With r²SCAN+SOC, we obtain for Pt₃Rh (space group Pmmm) a magnetocrystalline anisotropy K of 1.02 MJ/m³, a MAE of 0.38 meV per magnetic atom and a magnetic anisotropy field H_K of 6.2 T.

With r²SCAN+SOC, we obtain for FeNi₂Zn (space group I4/mmm) a magnetocrystalline anisotropy K of -1.05 MJ/m³ and a MAE of -0.10 meV per magnetic atom.

With r²SCAN+SOC, we obtain for FePtP (space group P4/nmm) a magnetocrystalline anisotropy K of 3.31 MJ/m³ and a MAE of 0.81 meV per magnetic atom.

With r²SCAN+SOC, we obtain for FeRuScTa (space group F4̄3m) a magnetocrystalline anisotropy K of 0.083 MJ/m³ and a MAE of 0.031 meV per magnetic atom.

Calculations on B₃MnTa (space group Cmcm) with r²SCAN+SOC yield a magnetocrystalline anisotropy K of 1.21 MJ/m³ and a MAE of 0.34 meV per magnetic atom.

Calculations on Co₂Pd (space group I4/mmm) with r²SCAN+SOC yield a magnetocrystalline anisotropy K of 1.12 MJ/m³, a MAE of 0.13 meV per magnetic atom, a magnetic anisotropy field H_K of 2.2 T, a κ (magnetic hardness) of 0.91 and a theoretical limit of the magnetic energy product (BH)_max of 337 kJ/m³.

Calculations on CoMnRuSn (space group F4̄3m) with r²SCAN+SOC yield a magnetocrystalline anisotropy K of -0.76 MJ/m³ and a MAE of -0.14 meV per magnetic atom.

With r²SCAN+SOC, we obtain for AlCrIrTi (space group F4̄3m) a magnetocrystalline anisotropy K of -0.28 MJ/m³ and a MAE of -0.098 meV per magnetic atom.

Calculations on Pd₂Pt₃Rh₃ (space group C2/m) with r²SCAN+SOC yield a magnetocrystalline anisotropy K of 6.74 MJ/m³, a MAE of 1.6 meV per magnetic atom, a magnetic anisotropy field H_K of 41 T, a κ (magnetic hardness) of 6.99 and a theoretical limit of the magnetic energy product (BH)_max of 35 kJ/m³.

Calculations on Ag₂Cr₂S₆Si (space group C2/m) with r²SCAN+SOC yield a magnetocrystalline anisotropy K of 0.014 MJ/m³ and a MAE of 0.0098 meV per magnetic atom.

With r²SCAN+SOC, we obtain for As₄Co₇ (space group Amm2) a magnetocrystalline anisotropy K of 0.0072 MJ/m³ and a MAE of 0.0015 meV per magnetic atom.

Calculations on AsMgO₆Rh (space group P3̄1c) with r²SCAN+SOC yield a magnetocrystalline anisotropy K of -0.12 MJ/m³ and a MAE of -0.068 meV per magnetic atom.

Calculations on AuMnPd₂ (space group P4/mmm) with r²SCAN+SOC yield a magnetocrystalline anisotropy K of 0.19 MJ/m³, a MAE of 0.073 meV per magnetic atom, a magnetic anisotropy field H_K of 0.55 T, a κ (magnetic hardness) of 0.57 and a theoretical limit of the magnetic energy product (BH)_max of 145 kJ/m³.

With r²SCAN+SOC, we obtain for Fe₂GaY (space group Pmma) a magnetocrystalline anisotropy K of 0.65 MJ/m³, a MAE of 0.14 meV per magnetic atom, a magnetic anisotropy field H_K of 2.2 T, a κ (magnetic hardness) of 1.24 and a theoretical limit of the magnetic energy product (BH)_max of 106 kJ/m³.

Calculations on Hf₂Mn₃Si (space group C2/m) with r²SCAN+SOC yield a magnetocrystalline anisotropy K of 3.56 MJ/m³, a MAE of 0.67 meV per magnetic atom, a magnetic anisotropy field H_K of 43 T, a κ (magnetic hardness) of 10.14 and a theoretical limit of the magnetic energy product (BH)_max of 9 kJ/m³.

With r²SCAN+SOC, we obtain for GeNi₁₄Rh (space group Amm2) a magnetocrystalline anisotropy K of 0.42 MJ/m³, a MAE of 0.031 meV per magnetic atom, a magnetic anisotropy field H_K of 1.6 T, a κ (magnetic hardness) of 1.08 and a theoretical limit of the magnetic energy product (BH)_max of 89 kJ/m³.

With r²SCAN+SOC, we obtain for VFe2Co (space group P4/mmm) a magnetocrystalline anisotropy K of 0.12 MJ/m³, a MAE of 0.0091 meV per magnetic atom, a magnetic anisotropy field H_K of 0.25 T and a theoretical limit of the magnetic energy product (BH)_max of 194 kJ/m³.

With r²SCAN+SOC, we obtain for FeRh6Pt (space group P-6m2) a magnetocrystalline anisotropy K of 0.59 MJ/m³ and a MAE of 0.41 meV per magnetic atom.

With r²SCAN+SOC, we obtain for FeK₃O₈P₂ (space group P3̄m1) a magnetocrystalline anisotropy K of 0.023 MJ/m³ and a MAE of 0.027 meV per magnetic atom.

Calculations on Fe₃IrRh₁₂ (space group P4/mmm) with r²SCAN+SOC yield a magnetocrystalline anisotropy K of -1.50 MJ/m³ and a MAE of -0.68 meV per magnetic atom.

With r²SCAN+SOC, we obtain for Co₃Ga₄Ni (space group P4/mmm) a magnetocrystalline anisotropy K of 0.074 MJ/m³ and a MAE of 0.014 meV per magnetic atom.

Calculations on Fe₃Sc₂V (space group P6₃/mmc) with r²SCAN+SOC yield a magnetocrystalline anisotropy K of 0.14 MJ/m³, a MAE of 0.020 meV per magnetic atom, a magnetic anisotropy field H_K of 1.1 T, a κ (magnetic hardness) of 1.26 and a theoretical limit of the magnetic energy product (BH)_max of 22 kJ/m³.

Calculations on Co₃Ni₃Pt (space group P6₃/m) with r²SCAN+SOC yield a magnetocrystalline anisotropy K of 1.09 MJ/m³, a MAE of 0.091 meV per magnetic atom, a magnetic anisotropy field H_K of 2.2 T, a κ (magnetic hardness) of 0.95 and a theoretical limit of the magnetic energy product (BH)_max of 300 kJ/m³.

With r²SCAN+SOC, we obtain for Al₂MoPt₉ (space group P4/mmm) a magnetocrystalline anisotropy K of 0.35 MJ/m³ and a MAE of 0.39 meV per magnetic atom.